Calculated properties

Cs2LiYH6 (space group Fm-3m) was studied in BSE on r2SCAN, where its linear dichroism of the Li K edge equals 0.000 Mb and its depth of the Li K edge's first peak under the conduction band by the Bethe-Salpeter equation equals -0.2 eV.